Simulation summary

Compound & Symmetry & Case & Functional & Remark & Result & measured \\
\hline
MgAl & R-3m & (11-20)-oriented surface, d$_{slab}$ = 9.1 Å & LDA & doubtful: it includes the strain energy of another functional's geometry & surface formation energy 0.84 J/m² & - \\
InGaSe$_3$ & R3m & free-standing 2D crystal, 1-layer & PBE+D4 & doubtful & electron affinity 5.66 eV & - \\
Al & Fm-3m & (110)-oriented surface, d$_{slab}$ = 9.9 Å & r2SCAN & doubtful: it includes the strain energy of another functional's geometry & surface formation energy 1.14 J/m² & Al (Fm-3m): mean surface energy = 1.08 J/m² (solid at melting point) \\
Ba$_2$SnPbO$_6$ & Fm-3m & - & B3LYP & - & calculated bandgap 1.21 eV & - \\
brezinaite (Cr$_3$S$_4$) & C2/m & (001)-oriented surface, d$_{slab}$ = 5.4 Å & PBE & - & vacuum work function 5.34 eV & - \\
HfTiC2 & R-3m & Zr substituting for Ti, 1 in 7 & PBE & - & electronic density of states near the Fermi level (within about 0.4 eV) 0.162 states/eV per atom & - \\
As4S3Se3 & Cm & sheet, 1 layer & PBE0@PBE & doubtful & electron affinity 3.60 eV & - \\
c-BAs & - & (110)-oriented surface, d$_{slab}$ = 15.3 Å & PBE+D3 & - & electron affinity 4.76 eV & - \\
HfTaN2 & P-6m2 & (11-20) surface, 9.1 Å film & PBE & - & vacuum work function 4.10 eV & - \\
MgZn$_2$S$_2$Se & I-4m2 & - & GLLB-SC & - & electron effective mass m* 0.21 m_e & - \\
Zn$_2$SiGeN$_4$ & P2$_1$ & - & PBE+D3(BJ) & doubtful: it includes the strain energy of another functional's geometry & energy of mixing ΔE$_{mix}$ (reference states: ZnGeN$_2$ and ZnSiN$_2$, both in space group P21/c) 3.080 meV/atom & - \\
Ba2CaB2O6 & C2/m & (100) surface, 4.2 Å film & HSE06@PBE & - & E$_{vac}$ − E$_{VBM}$ 4.89 eV & - \\
diamond cubic Si & Fd-3m & (111)-oriented surface, 15.8 Å slab, dangling bonds saturated with H & PBE & - & electron affinity 3.83 eV & - \\
CrPd$_3$Co$_2$O$_6$ & C2/m & (010)-oriented surface, d$_{slab}$ = 12.8 Å & r2SCAN & - & electronic density of states near the Fermi level (within about 0.2 eV) 0.248 states/eV per atom; spin polarisation in the vicinity of the Fermi level 47.20 %; maximum local spin moment 2.764 μB & - \\
PdTa$_2$Te$_3$Se$_3$ & - & free-standing 2D crystal & PBE & - & E$_{form}$ -0.50 eV per atom & - \\
alpha-Ta & - & (110)-oriented surface, d$_{slab}$ = 14.1 Å & MACE-MPA-0 (machine-learned potential) & - & surface formation energy 2.21 J/m² & Ta (bcc, Im-3m): mean surface energy = 2.8 J/m² \\